Compound  Space group  System  Functional  Lowest optical-branch frequency at the BZ center (negative for an imaginary mode) [cm^-1]
FePt2Ni intermetallic  P4/mmm, tetragonal  under uniaxial strain of -2.25% in the [001] direction, other dimensions fixed  MACE-MPA-0 (machine-learned potential)  115.4
Ge2BiGaSe5  Cm, monoclinic  in the Ge2BiSbSe5 lattice  DFT (PBEsol)  -120.0
Cu2Bi2O2SSe  P4mm, tetragonal  -  PBEsol+D3(BJ)  64.26
Nb2Cr3Mo intermetallic  R-3m, rhombohedral  -  DFT (r2SCAN)  159.7
FeSi-type PdAl  -  +0.75% shear deformation between [110] and [001]  DFT (r2SCAN)  131.5
Ni2CuAl intermetallic  Pmmm, orthorhombic  -  hybrid DFT (HSE06)  176.9
calcium hafnium niobium antimonide Ca2HfNbSb4  P2/m, monoclinic  -  hybrid DFT (HSE06)  42.49
TiHf2S2Se4  C2, monoclinic  -  rVV10  52.05